Simulation summary

Calculations on Mg at the Σ3(111)[1-10] coherent twin boundary in fcc Cu (substituting for Cu, 6.02 solute atoms per nm²) with LAK + Landauer transport (remark: the same calculation in r2SCAN missed its lab check on pure metals' clean boundaries; the solute hardly binds there; the solute's site lies off the boundary plane; may not be converged) yield a specific resistance added to the clean boundary's of 0.0506 fΩ m², a specific resistance of 0.0763 fΩ m², a mean electron reflection probability of 7.84 % and a Landauer conductance per area of 1.028 ×10¹⁵ S/m².
Calculations on the reaction Ga-O + HBr → Ga-Br + H-O of one molecule with one Ga-O bond in non-crystalline Ga₂O₃ (at one 1.96 Å bond picked for a low transition state, with the attacked Ga bonded to 5 O, and the leaving O to 3 Ga at angles of 95° and 106° to the bond) with PBE0-D3(BJ) on r2SCAN+rVV10 geometries (remark: the same calculation in r2SCAN+rVV10 missed its lab check on reaction energies; a learned potential made the glass; other bonds change too; the search is unsure in glasses with a metal; the molecule falls apart with no barrier; includes a lasting rearrangement of the glass) yield a reaction energy (from the free gas and the empty glass, negative if favourable) of -0.92 eV.